DFT results

- triclinic BaCa8As5P in P1: WC (remark: doubtful: it includes the strain energy of another functional's geometry) formation energy referenced to the R-3 phases of BaCa8As6 and BaCa8P6 0.989 meV/atom
- triclinic BaCa8As2P4 in P1: HSE06 hybrid DFT (remark: doubtful: it includes the strain energy of another functional's geometry) formation energy referenced to the R-3 phases of BaCa8As6 and BaCa8P6 1.645 meV/atom